Computed values

Co3Ga2Al in P4/mmm
functional: r2SCAN
abs(C_Q) for Al: 2.06 MHz
max. NQR freq. (Al): 0.618 MHz

LiMgRhF6 in P4_2nm
functional: r2SCAN
abs(C_Q) for Mg: 2.82 MHz
max. NQR freq. (Mg): 0.801 MHz
zz component of the Rh electric-field-gradient tensor in its principal axis system: 3.10 ×10²¹ V/m²
asymmetry parameter of the electric field gradient at Rh: 0.21

V2Co2Au in P4/mbm
functional: r2SCAN
abs(C_Q) for Co: 27.2 MHz
max. NQR freq. (Co): 5.82 MHz

RbNa2NiO2 in I4/mmm
functional: r2SCAN
abs(C_Q) for Na: 6.14 MHz
max. NQR freq. (Na): 3.09 MHz
zz component of the Ni electric-field-gradient tensor in its principal axis system: 17.8 ×10²¹ V/m²
asymmetry parameter of the electric field gradient at Ni: 0.89
abs(C_Q) for Ni: 69.6 MHz
max. NQR freq. (Ni): 39.2 MHz

Rb2NaPu3O12 in R-3m
functional: r2SCAN+U
abs(C_Q) for Na: 2.37 MHz
max. NQR freq. (Na): 1.18 MHz

Sc2Pt2Ga in C2/c
functional: r2SCAN
abs(C_Q) for Ga: 18.9 MHz
max. NQR freq. (Ga): 9.44 MHz

La2Rh3CuAs4 in P-4m2
functional: r2SCAN
abs(C_Q) for Cu: 2.87 MHz
max. NQR freq. (Cu): 1.44 MHz

MnRuP in P2_1/c
functional: r2SCAN
abs(C_Q) for Ru: 26.7 MHz
max. NQR freq. (Ru): 7.38 MHz
zz component of the P electric-field-gradient tensor in its principal axis system: -2.25 ×10²¹ V/m²
asymmetry parameter of the electric field gradient at P: 0.34

Ti2Pd2Au2InAl in P-4m2
functional: r2SCAN
abs(C_Q) for In: 65.0 MHz
max. NQR freq. (In): 10.8 MHz
zz component of the Al electric-field-gradient tensor in its principal axis system: 0.85 ×10²¹ V/m²
asymmetry parameter of the electric field gradient at Al: 0.00
abs(C_Q) for Al: 3.03 MHz
max. NQR freq. (Al): 0.909 MHz

TlCdBrCl2 in Cmcm
functional: r2SCAN+rVV10
abs(C_Q) for Br: 162 MHz
max. NQR freq. (Br): 80.9 MHz
zz component of the Cl electric-field-gradient tensor in its principal axis system: 11.9 ×10²¹ V/m²
asymmetry parameter of the electric field gradient at Cl: 0.10
abs(C_Q) for Cl: 23.6 MHz
max. NQR freq. (Cl): 11.8 MHz

LaCoH6 in R-3m
functional: r2SCAN
abs(C_Q) for Co: 22.4 MHz
max. NQR freq. (Co): 4.81 MHz
zz component of the H electric-field-gradient tensor in its principal axis system: 1.07 ×10²¹ V/m²
asymmetry parameter of the electric field gradient at H: 0.35
abs(C_Q) for H: 0.074 MHz
max. NQR freq. (H): 0.062 MHz

Ba2SrRhO6 in Fm-3m
functional: r2SCAN
abs(C_Q) for O: 3.75 MHz
max. NQR freq. (O): 1.12 MHz

NiIr2Zn4 in I4/mmm
functional: r2SCAN
abs(C_Q) for Zn: 27.5 MHz
max. NQR freq. (Zn): 7.95 MHz

Cu2In2Te3S in C2
functional: r2SCAN+rVV10
abs(C_Q) for In: 37.8 MHz
max. NQR freq. (In): 6.30 MHz
zz component of the S electric-field-gradient tensor in its principal axis system: -5.56 ×10²¹ V/m²
asymmetry parameter of the electric field gradient at S: 0.80
abs(C_Q) for S: 9.33 MHz
max. NQR freq. (S): 5.14 MHz

Nb2Mn3Si in P6_3/mmc
functional: r2SCAN
abs(C_Q) for Mn: 33.4 MHz
max. NQR freq. (Mn): 9.78 MHz
zz component of the Si electric-field-gradient tensor in its principal axis system: -3.14 ×10²¹ V/m²
asymmetry parameter of the electric field gradient at Si: 0.00

Mg2MnAl3S8 in R-3m
functional: r2SCAN
abs(C_Q) for Mn: 5.87 MHz
max. NQR freq. (Mn): 1.76 MHz
zz component of the Al electric-field-gradient tensor in its principal axis system: -0.28 ×10²¹ V/m²
asymmetry parameter of the electric field gradient at Al: 0.97
abs(C_Q) for Al: 1.01 MHz
max. NQR freq. (Al): 0.268 MHz